Calculated properties

crystal; symmetry; system; method; remark; result
wurtzite AlN; P63mc; C on N's site next to C on N's site, charge -1, spin 1/2, about Cs symmetry, nucleus: Al with 3 N at 1.90 to 1.91 Å and 1 C at 1.91 Å, 3.63 Å from the atom with the most spin, mean of 2 alike; hybrid DFT (HSE06); -; "²⁷Al quadrupolar coupling constant -8.02 MHz; ηQ 0.14; Voronoi spin population of the atom 0.002 electrons; l = 0 projected spin population in the atom's PAW sphere -0.002 electrons; Np↑ − Np↓ in the atom's PAW sphere -0.002 electrons; d-orbital spin population in the atom's PAW sphere 0.002 electrons"
corundum (aluminium oxide); -; Ga(Al)–Hf(Al) complex, charge 0, spin 1/2, about C3 symmetry, nucleus: Al with 6 O at 1.80 to 2.00 Å, 3.79 Å from the atom with the most spin, mean of 3 alike; DD-PBE0 on HSE06 geometries; this charge is never the stable one; "²⁷Al quadrupolar coupling constant -5.06 MHz; Voronoi spin population of the atom 0.003 electrons"